{"compound": "Ga4P2AsSb", "space_group": "Amm2", "system": "uniaxially strained by +1.5% along [100]", "method": "SevenNet-0 (machine-learned potential)", "energy relative to the unstrained cell [meV/atom]": 1.144, "uniaxial stress, positive in tension [GPa]": 1.043}
{"compound": "LiAl5S8", "space_group": "F-43m", "method": "PET-OMat-S+D3(BJ) (machine-learned potential)", "remark": "without LO-TO splitting", "top optical phonon [cm⁻¹]": 517}
{"compound": "Ge3Si3N8", "space_group": "C2", "system": "uniaxially strained by +2.4% along [001], zero transverse strain", "method": "MACE-MPA-0 (machine-learned potential)", "energy relative to the unstrained cell [meV/atom]": 5.753, "uniaxial stress, positive in tension [GPa]": 7.052}
{"compound": "PbSeO3", "space_group": "P21/m", "system": "uniaxially strained by +1% along [100]", "method": "PBE0@PBE", "theoretical smallest direct gap [eV]": 4.705, "experimental value": "unstrained PbSeO3 (P21/m): band gap 3.17 eV"}